Calculated properties

- hydroxylated m-HfO2(-111) with 2.3 terminal OH, 2.3 bridging OH and 2.3 H2O per nm², O atom (in C5H7O2; bonded to C; accepting 3 H bonds from O) of reacted acetylacetone (enol) (split into C5H7O2 (on Hf) and H (on O)), at a coverage of 0.76/nm²: HSE06 ΔSCF on r²SCAN+rVV10 geometries (remark: not checked against measurements; other products may be lower) O 1s XPS chemical shift from O bound to C in gas-phase acetylacetone (Hacac) -1.03 eV
- Ga2O3 (amorphous), O atom (neighbours Ga at 1.85 Å (which has 4 O), Ga at 1.88 Å (5 O), Ga at 2.01 Å (5 O)), non-defective cell, melt-quench realization 8: LAK ΔSCF on r²SCAN geometries (remark: not checked against measurements; a learned potential made the glass) O 1s BE shift vs. mean O BE of the defect-free film -0.09 eV
- amorphous ternary oxide containing gallium and zinc in a mole ratio of 2 to 1, O atom (of a hydroxyl; neighbours Zn at 1.98 Å (which has 3 O), Zn at 2.00 Å (4 O); H at 0.977 Å; 0.98 Å from the defect) at interstitial H (charge -1; as a hydroxyl; nearest metals Zn at 2.2 Å, Zn at 2.5 Å, Ga at 2.5 Å, Ga at 2.7 Å and Ga at 2.7 Å): LAK ΔSCF on r²SCAN geometries (remark: a learned potential made the glass; the structure isn't a minimum in HSE06; metals trap two of the electrons; includes a lasting rearrangement of the glass; without the cell's charged background, about 0.2 eV higher per unit of positive charge) O 1s BE shift vs. mean O BE of the defect-free film 0.43 eV
- hexagonal La2O3 (P-3m1), N on O's site next to Y on La's site, charge -1, on the O site with 6 La at 2.73 Å, atom: O with 1 Y at 2.35 Å and 3 La at 2.35 Å, 2.3 Å from the defect: PBEsol ΔSCF on r²SCAN geometries (remark: such values missed their lab check) O 1s XPS chemical shift vs. the equivalent site in the defect-free crystal -0.10 eV, O 1s core-level binding energy shift relative to the average over O sites in the perfect crystal 0.02 eV